First-principles data

A15 niobium stannide, uniaxial ε_[001] = +2.4%, ε⊥ = 0
functional: DFT-HSE06
density of states within about 0.2 eV of the Fermi level: 0.886 states/eV per atom
energy relative to the unstrained cell: 0.343 meV/atom
uniaxial stress, positive in tension: 4.401 GPa